Calculated properties

Co2Ta2O7 [C2/m]
functional: r²SCAN+U
theoretical smallest direct gap: 3.30 eV
theoretical fundamental gap including spin–orbit effects: 3.28 eV

C7H12ClO6P [P-1]
functional: HSE06
theoretical smallest direct gap: 5.34 eV
theoretical fundamental gap including spin–orbit effects: 5.30 eV

CoIrSb6 [C2/m]
functional: HSE06
theoretical smallest direct gap: 0.46 eV
theoretical fundamental gap including spin–orbit effects: 0.46 eV
theoretical min. direct gap (incl. SOC): 0.46 eV

KCuRhF6 [Imma]
functional: r2SCAN
theoretical smallest direct gap: 0.93 eV

CuNiP2O7 [C2]
functional: r²SCAN+U
theoretical smallest direct gap: 1.96 eV

Tl2YP2S7 [C2/c]
functional: HSE06
theoretical smallest direct gap: 3.12 eV
theoretical fundamental gap including spin–orbit effects: 3.04 eV
theoretical min. direct gap (incl. SOC): 3.06 eV

SrLaAuSe2S [Cmcm]
functional: r²SCAN+rVV10
theoretical smallest direct gap: 1.58 eV
theoretical fundamental gap including spin–orbit effects: 1.53 eV

BiMnO4 [Cmcm]
functional: r²SCAN+U
theoretical smallest direct gap: 1.50 eV
theoretical fundamental gap including spin–orbit effects: 1.22 eV

Ag3Cd2PuO6 [C2/m]
functional: HSE06
theoretical smallest direct gap: 2.09 eV

AgGeSiP3 [Cm]
functional: HSE06
theoretical smallest direct gap: 0.40 eV
theoretical fundamental gap including spin–orbit effects: 0.31 eV
theoretical min. direct gap (incl. SOC): 0.40 eV

Na2TlPuI6 [R3]
functional: HSE06
theoretical smallest direct gap: 2.66 eV

C14S4F8 [P21/c]
functional: HSE06
theoretical smallest direct gap: 3.51 eV
theoretical fundamental gap including spin–orbit effects: 3.18 eV

MnThTe3 [Cmcm]
functional: HSE06
theoretical smallest direct gap: 1.05 eV

BaCaMgP2 [Cmc21]
functional: HSE06
theoretical smallest direct gap: 1.59 eV
theoretical fundamental gap including spin–orbit effects: 1.38 eV

NiMn(PO4)2 [P21/m]
functional: HSE06
theoretical smallest direct gap: 2.07 eV

BaSrMgAsP [Cmc21]
functional: HSE06
theoretical smallest direct gap: 1.72 eV
theoretical fundamental gap including spin–orbit effects: 1.59 eV

Na3BrCl2 [P-3m1]
functional: HSE06
theoretical smallest direct gap: 5.53 eV
theoretical fundamental gap including spin–orbit effects: 5.35 eV
theoretical min. direct gap (incl. SOC): 5.35 eV

Li14P2O3N6 [P-3]
functional: HSE06
theoretical smallest direct gap: 5.33 eV
theoretical fundamental gap including spin–orbit effects: 5.19 eV

CeNF [R-3m]
functional: r2SCAN
theoretical smallest direct gap: 1.17 eV

MgMn4Ta4Nb4O24 [P2]
functional: HSE06
theoretical smallest direct gap: 1.36 eV

CsPmSnS3 [P21/m]
functional: r²SCAN+rVV10
remark: 4f levels left out
theoretical smallest direct gap: 1.49 eV
theoretical fundamental gap including spin–orbit effects: 1.41 eV
theoretical min. direct gap (incl. SOC): 1.48 eV

beta-Sn2P2O7 [P-1]
functional: HSE06
theoretical smallest direct gap: 4.22 eV
theoretical fundamental gap including spin–orbit effects: 4.04 eV
theoretical min. direct gap (incl. SOC): 4.20 eV

K2Pa2S5 [Cmce]
functional: HSE06
theoretical smallest direct gap: 0.77 eV

K3TcO4 [Pmn21]
functional: HSE06
theoretical smallest direct gap: 2.49 eV
theoretical fundamental gap including spin–orbit effects: 2.40 eV